Calculated properties

Q: What does PET-MAD-S 1.6 (machine-learned potential) give for C14 Mg$_2$Y (10$\bar{1}$0) (15.6 Å thick film)?
A: The surface energy is 0.99 J/m2.